Computed values

| Formula | Symmetry | Case | Method | Remark | Result |
|---|---|---|---|---|---|
| WMo3O12 | Pm | -1.5% biaxial strain in the (001) plane, other dimensions held | rev-vdW-DF2 | - | mean distance to the nearest neighbour 1.775 Å; shortest distance from W to its first shell of neighbours 1.710 Å; longest distance from W to its first shell of neighbours 2.010 Å |
| In₃GaTe₄ | - | two-dimensional structure, strained +1.5% along both in-plane axes | PBE | - | mean distance to the nearest neighbour 2.770 Å; height between the outermost atoms 5.494 Å; shortest distance from In to its first shell of neighbours 2.664 Å; longest distance from In to its first shell of neighbours 2.914 Å |
| cubic strontium hafnate | Pm3̄m | - | r2SCAN | doubtful | mean distance to the nearest neighbour 2.223 Å; mean distance from the Hf site to its 6 nearest neighbours 2.053 Å |
| Ba₂SrTi₃O₉ | Cmmm | uniaxial ε_[100] = +2.4%, ε⊥ = 0 | r2SCAN | - | mean distance to the nearest neighbour 2.154 Å; shortest distance from Ba to its first shell of neighbours 2.813 Å; longest distance from Ba to its first shell of neighbours 2.877 Å |
| Nb₄S₆SeTe | P3m1 | at the lattice parameters of Mo₄S₆SeTe | PBE+D3(BJ) | - | mean distance to the nearest neighbour 2.485 Å; mean distance from the Nb site to its 6 nearest neighbours 2.512 Å |
| niobium diselenide | - | two-dimensional structure, strained -1.2% along both in-plane axes | PBE | - | mean distance to the nearest neighbour 2.606 Å; height between the outermost atoms 3.385 Å; shortest distance from Nb to its first shell of neighbours 2.606 Å; longest distance from Nb to its first shell of neighbours 2.606 Å |
| iron | I4/mmm | sheared by +6.75% between the [100] and [001] axes | PBE | - | mean distance to the nearest neighbour 2.419 Å; shortest distance from Fe to its first shell of neighbours 2.419 Å; longest distance from Fe to its first shell of neighbours 2.572 Å |
| Ag₂LiCl₂Br | P3m1 | +3% (0001) biaxial strain, out-of-plane dimension fixed | PBEsol | - | mean distance to the nearest neighbour 2.736 Å; shortest distance from Cl to its first shell of neighbours 2.656 Å; longest distance from Cl to its first shell of neighbours 2.799 Å |
| vanadium disulfide | - | two-dimensional structure, uniaxial strain of -0.75% parallel to the shortest primitive vector | PBEsol | - | mean distance to the nearest neighbour 2.335 Å; height between the outermost atoms 2.978 Å; shortest distance from V to its first shell of neighbours 2.335 Å; longest distance from V to its first shell of neighbours 2.341 Å; transverse strain in the plane 0.199 % |
| Ga₄P₂AsSb | Cm | at the lattice parameters of In₄P₂AsSb | PBE | - | mean distance to the nearest neighbour 2.606 Å; mean distance from the Ga site to its 4 nearest neighbours 2.680 Å |
| NaLaZr2O6 | Imm2 | +1.8% shear strain between [010] and [001] | PBE | - | mean distance to the nearest neighbour 2.158 Å; shortest distance from La to its first shell of neighbours 2.366 Å; longest distance from La to its first shell of neighbours 2.469 Å |
| TiNb₃Ru₄ | Cmmm | uniaxial ε_[100] = +2%, ε⊥ = 0 | PBE | - | mean distance to the nearest neighbour 2.700 Å; shortest distance from Nb to its first shell of neighbours 2.762 Å; longest distance from Nb to its first shell of neighbours 3.423 Å |